Computed values

| Crystal | Space group | Method | Calculated band gap [eV] | expt. |
|---|---|---|---|---|
| BaPt3O6 | Cmmm, no. 65 | DFT-HSE06 | 0.73 | - |
| Be9C3N2 | P2/m, no. 10 | DFT-HSE06 | 1.99 | - |
| CaSc22TcSe24S24 | P1 | DFT-r2SCAN | 0.63 | - |
| MoTeSe | P31c, no. 159 | DFT-HSE06 | 1.40 | - |
| Mo4N3 | I4/mmm | DFT-PBEsol | 0.00 | - |
| Li2SnBr6 | P42/mnm, no. 136 | DFT-r2SCAN | 1.66 | - |
| Sn3I4Br2 | Fdd2, no. 43 | DFT-HSE06 | 2.40 | - |
| VO2F·H2O | P1, no. 1 | DFT-HSE06 | 3.28 | - |
| ZnBeSe2 | I-42d, no. 122 | DFT-HSE06 | 3.60 | - |
| Mg4V2O9 | P-3c1 | GW (G0W0 from r2SCAN) | 3.91 | - |
| In2SeS | P3m1 | DFT-HSE06 | 0.94 | - |
| SrAcAlTiO6 | F-43m, no. 216 | DFT-HSE06 | 4.58 | - |
| Sc4ZrN5 | P63/mmc, no. 194 | DFT-r2SCAN | 0.00 | - |
| Fe2O3 | Cmc21 | DFT-HSE06 | 4.16 | Fe2O3 (hematite, R-3c): band gap 2.2 eV |
| Al3SbTe6 | P-31c | DFT-HSE06 | 2.26 | - |
| Cs16Li16Co7O29(BO3) | P1, no. 1 | r2SCAN+U | 1.45 | - |
| MgHfN2 | P-6, no. 174 | DFT-r2SCAN | 2.75 | - |
| KTlIn6Ga4O16 | P2/m, no. 10 | DFT-r2SCAN | 1.55 | - |
| BeAl4B2O10 | P21/c, no. 14 | DFT-r2SCAN | 7.36 | - |
| Na3W10Si16 | I4/mmm, no. 139 | DFT-HSE06 | 0.00 | - |
| Y2MgGeO6 | P21/c | HSEsol | 6.96 | - |
| MgZn2S3 | Cmc21, no. 36 | G0W0 with spin-orbit coupling | 4.32 | - |
| GeS | P63mc | optB86b-vdW | 0.23 | GeS (orthorhombic, Pnma): band gap 1.8 eV |
| Cu2ZnSiTe2Se2 | C2 | an optimally tuned hybrid with spin-orbit coupling | 1.34 | - |